Simulation summary

WC gives CuMgO₂ in P4/mmm, tetragonal (remark: doubtful: it includes the strain energy of another functional's geometry) an enthalpy of mixing ΔH_mix from the Fm-3m end members MgO and CuO of -32.23 meV per atom.